BN (F-43m), Cu on B's site, net spin 2 μB at charge 0 and 1 μB at charge -1, in a metastable form at charge 0 / DFT-HSE06 (remark: the carrier changes its orbital on the way; such barriers missed their lab check, and real ones can be far lower) / Marcus capture barrier (hole capture at charge -1) 1.36 eV
quartz (silicon(IV) oxide) (P3_221), defect pair of Si-site Al and H at an interstitial site, net spin 0 μB at charge 0 and 1 μB at charge -1 / DFT-r2SCAN (remark: one charge is never the lowest (negative U); other motions may carry the capture; one vibration describes it poorly; from an extrapolated curve; such barriers missed their lab check, and real ones can be far lower) / Marcus capture barrier (hole capture at charge -1) 0.26 eV
monoclinic HfO2 (P21/c), vacancy of O next to interstitial H, on the O site with 4 Hf neighbours at a mean 2.20 Å, net spin 1 μB at charge 0 and 0 μB at charge -1, in a metastable form at charge 0 / DFT-r2SCAN (remark: one charge is never the lowest (negative U); one vibration describes it poorly; the host also self-traps holes; from an extrapolated curve; such barriers missed their lab check, and real ones can be far lower) / Marcus capture barrier (hole capture at charge -1) 1.61 eV
c-diindium trioxide, In-site Tc, on the In site with 6 O neighbours at a mean 2.19 Å, net spin 2 μB at charge +2 and 3 μB at charge +1, in a metastable form at charge +1 / DD-r2SCAN (remark: such barriers missed their lab check, and real ones can be far lower) / Marcus capture barrier (electron capture at charge +2) 0.04 eV
diamond cubic elemental silicon, defect pair of substitutional Bi and Cl at an interstitial site, net spin 1 μB at charge +1 and 0 μB at charge 0 / DFT-HSE06 (remark: it has rearranged away from the named sites; one charge is never the lowest (negative U); the pair isn't bound at some charges; such barriers missed their lab check, and real ones can be far lower) / Marcus capture barrier (electron capture at charge +1) 0.59 eV / Marcus capture barrier (hole capture at charge 0) 0.20 eV
anatase (titanium(IV) oxide), Ti-site Zn, net spin 1 μB at charge +1 and 0 μB at charge 0 / DFT-HSE06 (remark: the same atoms are lower as another defect; from an extrapolated curve; such barriers missed their lab check, and real ones can be far lower) / Marcus capture barrier (electron capture at charge +1) 0.33 eV
baddeleyite (zirconium(IV) oxide), Zr-site Pt, net spin 1 μB at charge -3 and 0 μB at charge -4, in a metastable form at charge -3 / DD-r2SCAN (remark: it has rearranged away from the named sites; one charge is never the lowest (negative U); the host also self-traps holes; such barriers missed their lab check, and real ones can be far lower) / Marcus capture barrier (hole capture at charge -4) 1.25 eV
wurtzite AlN (P63mc), Mo on Al's site, net spin 1 μB at charge +2 and 2 μB at charge +1 / DD-r2SCAN (remark: such barriers missed their lab check, and real ones can be far lower) / Marcus capture barrier (hole capture at charge +1) 0.41 eV